FeZn6 (No. 225) (+3% biaxial strain in the (111) plane) was studied in EV93, where its magnetic moment per atom equals 0.2 Bohr magnetons per atom.
Within DD-RSH-CAM, C10H14O4Pt (P-1) (at 3 GPa) is found to have a calculated band gap of 4.9 eV.
Within HSE06+D3, C2H10N2OSe3W (No. 14) is found to have a theoretical density of 3.494 g/cc, an average nearest-neighbor distance ⟨dNN⟩ of 1.329 Å, a length of lattice vector a of 8.901 Å, a b-axis lattice constant of 10.92 Å, a c-axis length of 13.11 Å and a conventional unit-cell parameter β of 131.9 degrees.
Within rVV10, C4F6I2Te (No. 15) (remark: without LO-TO splitting) is found to have a highest optical phonon frequency at Γ of 1693 cm-1.